Calculated properties

We ran ωB97M-V//ωB97X-D3(BJ) on the gas-phase dissociation MeNH2 → NHMe + H (parent molecule: methylamine) (remark: not checked against measurements) and found that its ΔE_diss(0 K) is 4.19 eV.

We ran r2SCAN+rVV10 on an N atom (bonded to 2 C and Si) of intact adsorbed SiH(NMe2)3 on clean (110)-oriented RuAl surface (at a coverage of 1.00/nm²) (remark: at best metastable, as a reacted form is lower) and found that its interatomic distance between bonded N and C atoms is 1.45 Å, its interatomic distance between bonded N and Si atoms is 1.72 Å and its vertical distance above the highest heavy atom of the adsorbate-free surface is 4.8 Å.

We ran r2SCAN+rVV10 on the band of the O-H stretch of weakly hydrogen-bonded OH bonded to Si (one mode per cell) at the reacting site before the step O-H* + Hf(MeCp)2Me(OMe) → O-Hf(MeCp)2(OMe)* + CH4 on α-cristobalite SiO2(101) with 4.9 single silanols per nm² (1.6 nm² cell) (remark: such values missed their lab check in r2SCAN+rVV10; rough for a hydrogen-bonded group) and found that its anharmonic frequency (Morse estimate) is 3500 cm-1.

We ran rev-vdW-DF2 on HCOO on CO-precovered Ru(0001) (9.8 CO/nm²) (A = 1.02 nm²) (remark: this method missed its lab check on clean surfaces) and found that its formation energy relative to H2O(g), CH4(g) and H2(g) is 0.85 eV and its adsorption energy penalty vs. the clean surface (positive = weaker binding) is 0.18 eV.

When the reaction RuCp2 → Ru(C5H5)* + C5H5* (dissociative adsorption) on Pt(111), with a quarter layer of O in fcc hollows (2×2) (surface supercell of 1.07 nm²) is calculated with RPBE//r2SCAN+rVV10 (remark: not checked against measurements; its electronic state is in doubt), the E_ads before reaction (negative = bound) is 0.29 eV, the energy change on going from the separated reactants to the product is 1.54 eV and the energy change from the separated reactants to the product, at the best site located is 0.67 eV.

When a Ga atom (bonded to 4 O; 2.50 Å from the defect) at an O vacancy (charge 0; the missing O was bonded to 1 In and 2 Ga; nearest metals Ga at 1.5 Å, In at 1.7 Å, Ga at 2.5 Å, Zn at 3.3 Å and In at 3.4 Å) in amorphous InGaZnO4 with a low mass density of 5.53 g cm⁻³ is calculated with LAK on r2SCAN geometries (remark: such values missed their lab check; a learned potential made the glass), the ⁷¹Ga quadrupolar coupling constant C_Q is -22.5 MHz.

When the gas-phase dissociative electron attachment e⁻ + HfCl3(NEtMe) → HfCl3⁻ + NEtMe is calculated with PBE0-D3(BJ)//ωB97X-D3(BJ) (remark: not checked against measurements), the thermochemical threshold Eth(0 K) is 2.91 eV.

We ran r2SCAN+rVV10 on the ligand transfer F* + SiCl3(CH3) → Cl* + SiFCl2(CH3), which hands Cl to a top Zn atom (originally bonded to 4 F and 1 O) on fluorinated wz-ZnO(10-10), 11.9 F nm⁻² (cell area 1.34 nm²) (remark: the surface is metastable, as it has a lower form) and found that its ZPVE correction to the activation barrier from the adsorbed state is 0.01 eV, its ZPE correction to the transition-state energy (vs. separated reactants) is 0.02 eV, its zero-point correction to the adsorption energy before reaction is 0.02 eV and its ZPE(separated products) − ZPE(separated reactants) is 0.01 eV.

We ran ωB97X-D3(BJ) on gaseous TiCl3(NH2) (name: amidotrichlorotitanium) and found that its length of the shortest bond between central Ti and ligand Cl is 2.177 Å, its maximum centre-to-ligand Ti–Cl distance is 2.189 Å, its Ti–N distance is 1.833 Å, its minimum Cl-Ti-Cl angle is 109 degrees, its largest Cl–Ti–Cl bond angle is 114 degrees and its narrowest Cl–Ti–N angle is 107 degrees.

When the gas-phase dissociation RuCp(SiH3)(CO)⁻ (rearranged) → Ru(SiH3)(CO)⁻ + Cp is calculated with ωB97M-V//ωB97X-D3(BJ) (remark: not checked against measurements; a ground state's spin is unsure), the energy of dissociation at 0 K is 4.41 eV.

We ran r2SCAN+rVV10 on polar orthorhombic Hf0.5Zr0.5O2 (space group 29) with cation-site Ca at 3.12% and compensating O vacancies on 1.56% of the O sublattice ((001) film, in-plane biaxial strain 0%, a single quasi-random Zr16Hf15CaO63 configuration, best (lowest) unconstrained path found for reversing P in 32 f.u.) (remark: not checked against measurements) and found that its activation barrier for ferroelectric switching is 37.3 meV per formula unit.

We ran scalar-relativistic Hartree-Fock on an isolated system of one neutral oxygen atom and one neutral phosphorus atom (lowest state found, impact parameter b = 0, vs. Ecm) (remark: not checked against measurements) and found that its minimum interatomic separation R_min in a collision at 1000 eV is 0.3249 Å and its minimum interatomic separation R_min in a collision at 3000 eV is 0.1943 Å.

When the gas-phase ion-pair formation e⁻ + ReO(NMe2) → Re(NMe2)⁺ + O⁻ + e⁻ is calculated with r2SCAN-D4//ωB97X-D3(BJ) (remark: not checked against measurements; a ground state's spin is unsure), the thermochemical threshold Eth(0 K) is 12.34 eV.

We ran ωB97M-V//r2SCAN+rVV10 on H2O2 adsorption on OH- and H-covered Si(100)-2×1, one OH and one H per dimer, all OH on the same side of the row (undissociated, 0.85 molecules/nm²) (remark: not checked against measurements; at best metastable, as a reacted form is lower in r2SCAN+rVV10) and found that its energy of adsorption, negative when adsorption is favorable is -0.73 eV.

We ran binary-encounter-Bethe (BEB) theory on Hartree-Fock orbitals with an ωB97M-V threshold on gaseous NHtBu (name: tert-butylaminyl radical) (remark: not checked against measurements; its ionization threshold is unsure) and found that its total electron ionization cross section at 10 eV is 0.0136 Å², its total electron ionization cross section at 12 eV is 0.146 Å², its total electron ionization cross section at 15 eV is 0.891 Å², its total electron ionization cross section at 20 eV is 3.50 Å², its total electron ionization cross section at 30 eV is 7.67 Å² and its total electron ionization cross section at 50 eV is 11.4 Å².

When the gas-phase reaction GeMe3Et → GeMe3 + Et is calculated with a collision-limit estimate on r2SCAN-D4//PBE0-D3(BJ) (remark: not checked against measurements), the log₁₀ of the upper-bound high-pressure-limit rate coefficient in s⁻¹ at 200 °C is -12.5, the log₁₀ of the upper-bound high-pressure-limit rate coefficient in s⁻¹ at 300 °C is -6.9 and the log₁₀ of the upper-bound high-pressure-limit rate coefficient in s⁻¹ at 400 °C is -3.0.

When P_N in beta-N4Si3 (charge +1, spin 1/2, on the N site with 3 Si at a mean 1.73 Å, about C3h symmetry, nucleus: Si with 4 N at 1.72 to 1.73 Å, 4.38 Å from the atom with the most spin, mean of 6 alike) is calculated with HSE06 (remark: this charge is never the stable one; the isotropic part lacks core polarization), the ²⁹Si isotropic hyperfine coupling constant is -0.60 MHz and the ²⁹Si dipolar hyperfine coupling T (A∥ = a_iso + 2T) is -0.23 MHz.

We ran transition-state theory on r2SCAN+rVV10 (no better than guessing on published processes) on the initial uptake of tetrakis(dimethylamido)hafnium after the inhibitor 3-hexyne (100 Pa; a layer with a one-molecule gap in each cell wherever it stays) on clean Mo(110) compared with amorphous HfO2 with an OH density of 6.7 nm⁻² (precursor pressure of 10 Pa) (remark: this method missed its lab check on sticking probabilities; first steps on ideal surfaces, not a film's selectivity; one patch of a glass that a learned potential made; this approach missed its lab check on selectivity; uptake on Mo(110) is rough) and found that its log10 of the ratio of the uptake rate on Mo(110) to that on HfO2 at 150 °C is -5.9, its log10 of the ratio of the uptake rate on Mo(110) to that on HfO2 at 250 °C is -6.7 and its log10 of the ratio of the uptake rate on Mo(110) to that on HfO2 at 350 °C is -7.2.

When the gas-phase dissociative electron attachment e⁻ + Rh(Me-amd) → Rh⁻ + Me-amd (Me-amd: N,N'-dimethylacetamidinato) is calculated with B2GP-PLYP-D3(BJ)//ωB97X-D3(BJ) (remark: not checked against measurements; a ground state's spin is unsure; spin-contaminated; an atom's spin-orbit lowering may be too small), the thermochemical threshold Eth(0 K) is 2.01 eV.

We ran PBE0-D3(BJ)//ωB97X-D3(BJ) on an intermediate minimum on the potential energy surface for the gas-phase oxidative addition PtCl2(CO) + H2 → PtH2Cl2(CO) (spin singlet, original and newly formed bonds coexisting) (remark: not checked against measurements) and found that its relative enthalpy at 298 K (vs. separated reactants) is -68.1 kJ mol⁻¹.

We ran r2SCAN on a Si dangling bond (backed by three O) near the interface of SiO2 on Si(001) (model 2) (2.6 Å into the amorphous SiO2 from interface 1, total charge 0, reaction: Si• + NH3 → Si-NH2 + H) (remark: one path at one site in one model; the released atom ends up bonded, not free; an end point may not be fully relaxed; a higher saddle may be missing; more than one step, with one saddle converged; not checked against measurements) and found that its ETS relative to neutral DB + NH3(g) is 0.84 eV.

When interstitial H near the Al2O3/Si(001) interface (7.9 Å into the Si from interface 2, the lower (001) face of Si against Al2O3, bonded to 2 Si at charge +1, bonded to 1 Si at charge -1) is calculated with TASK (remark: one site in one model; shallow levels aren't counted), the most stable defect charge state with the Fermi energy at the top of the silicon valence band is 1 e and the thermodynamically stable charge state for EF at the Si CBM is -1 e.

We ran PBE0-D3(BJ)//ωB97X-D3(BJ) on dissociative electron capture by gaseous AuF2 to give AuF⁻ and atomic fluorine (remark: not checked against measurements; includes a large, rough spin-orbit shift) and found that its thermochemical threshold Eth(0 K) is 0.93 eV.

We ran r2SCAN on thin melt-quenched TaN film on fcc Ir(100) (overlayer of 44 atoms/nm², configurational average (n = 2), 118 Å² surface supercell) (remark: not checked against measurements; a learned potential made the layer) and found that its fraction of reflected electrons with conserved in-plane wavevector is 0.42 and its electron band-switching probability on reflection is 0.39.

When Zn_Al in ScAl7N8 (scandium aluminum nitride) in Cm (atomically ordered alloy, substitution at the 2a Wyckoff site, 4 neighbouring N atoms, average site–N distance 1.91 Å) is calculated with r2SCAN with HSE06 band edges + a polaron self-interaction correction (remark: this method missed its lab check on levels), the ZPL (e⁻ capture at q = 0) is 4.03 eV, the reorganisation energy λ for electron capture by a centre of charge 0 is 0.56 eV, the average phonon energy for electron capture in charge state 0 is 75 meV, the lower bound on the electron–phonon coupling strength (Huang–Rhys S) for electron capture at defect charge 0 is 7.4, the classical barrier for nonradiative electron capture in the 0 charge state is 5.37 eV and the free-to-bound emission linewidth at 300 K (electron capture in charge state 0) is 0.51 eV.

When H in an interstitial site at the coherent twin boundary with (111) twin plane in BP in F-43m (rotational twin, defect charge q = +1) is calculated with PBEsol on r2SCAN geometries (remark: not checked against measurements), the minimum segregation energy over sites in the planar fault, for the side of the polar fault on which the defect has the lower energy, negative if bound to the fault is -0.059 eV.

When the reaction Mo(PhEt)2 → Mo(PhEt)* + PhEt* (Mo(PhEt)2 = bis(ethylbenzene)molybdenum) at a full inhibitor layer of pyridine (bound by pyridine → C5H4N* + ½ H2; 4.5 per nm²) on clean TiN (100) facet (in-plane cell area 1.78 nm², pressure of the gas 10 Pa) is calculated with transition-state theory on r2SCAN+rVV10 (remark: not checked against measurements; a structure isn't fully relaxed; from a constrained structure, not a true saddle; its electronic state is in doubt; the final products' energy is unknown; with estimated vibrations), the log10(r_net / s⁻¹) per site at 150 °C, competing reactions neglected is -95.3, the log10(r_net / s⁻¹) per site at 250 °C, competing reactions neglected is -77.4 and the log10(r_net / s⁻¹) per site at 350 °C, competing reactions neglected is -65.2.

When gaseous Al(N(CH3)2)2F (10 Pa in a N2 background of 100 Pa) is calculated with unimolecular rate theory on r2SCAN-D4//PBE0-D3(BJ) (remark: the same calculation in ωB97M-V missed its lab check on main-group rates), the base-10 logarithm of the total one-step unimolecular dissociation rate in s⁻¹ at 100 °C is -8.7, the base-10 logarithm of the total one-step unimolecular dissociation rate in s⁻¹ at 200 °C is -4.0, the base-10 logarithm of the total one-step unimolecular dissociation rate in s⁻¹ at 300 °C is -0.9, the base-10 logarithm of the total one-step unimolecular dissociation rate in s⁻¹ at 400 °C is 1.3 and the T_dec (total one-step unimolecular decomposition rate = 0.01 s⁻¹) is 260 °C.

When a polar Pca2_1 Hf0.5Zr0.5O2(001) slab between the (110) faces of two tungsten electrodes shorted together (single-domain cation-ordered film of 6 cation layers, sharp interfaces, bcc W electrodes strained to the film lattice, P relative to cubic fluorite) is calculated with PBEsol on r2SCAN+rVV10 geometries (remark: the same calculation in HSE06 missed its lab check; the film is so thin that its interfaces distort its middle), the Schottky barrier for electrons ΦBn (P away from the contact) is 1.34 eV, the electron SBH at the interface on the head side of the polarization vector is 1.56 eV, the hole injection barrier at the electrode from which the polarization points away is 2.74 eV and the Schottky barrier for holes ΦBp (P toward the contact) is 2.52 eV.

When the reaction Ta(NtBu)(NMe2)3 → C10H26N4Ta* + H* (by C-H scission; Ta(NtBu)(NMe2)3 = (tert-butylimido)tris(dimethylamido)tantalum) at a full inhibitor layer of butanethiol (bound by BuSH → C4H9* + S* + ½ H2; 2.7 per nm²) on bare W(110) slab (supercell area of 1.48 nm²) is calculated with rev-vdW-DF2//r2SCAN+rVV10 (remark: not checked against measurements), the ΔETS (vs. separated reactants) is 0.55 eV, the Ea from the adsorbed state is 1.37 eV, the ΔETS = ETS(with inhibitor) − ETS(without inhibitor), best site on each surface is 3.93 eV and the reaction energy with the products still adsorbed, referenced to the separated reactants is 0.15 eV.

When Pb on Ge's site in diamond-cubic Ge in Fd-3m (neutral) is calculated with r2SCAN + T-matrix and Boltzmann transport (remark: this method missed its lab check), the κph (T = 300 K, n_def = 1 × 10¹⁷ cm⁻³) is 60.2 W m⁻¹ K⁻¹, the κph (T = 300 K, n_def = 1 × 10¹⁸ cm⁻³) is 59.1 W m⁻¹ K⁻¹, the κL at 300 K with 1 × 10¹⁹ defects/cm³ is 53.0 W m⁻¹ K⁻¹, the κph (T = 300 K, N_def = 1 × 10²⁰ cm⁻³) is 35.9 W m⁻¹ K⁻¹ and the 300 K lattice thermal conductivity at a defect density of 1E21 cm-3 is 15.1 W m⁻¹ K⁻¹.

We ran LAK on r2SCAN geometries on a Ga atom (bonded to 5 O; to 4 O without the defect; 3.61 Å from the defect) at interstitial H (charge -1; as H on metal; nearest metals In at 1.9 Å, In at 2.3 Å, In at 2.7 Å, In at 3.2 Å and Ga at 3.4 Å) in amorphous indium-gallium oxide (1:1 In:Ga) (remark: such values missed their lab check; a learned potential made the glass; usually not the lowest form at this charge) and found that its ⁷¹Ga quadrupolar coupling constant C_Q is 22.9 MHz.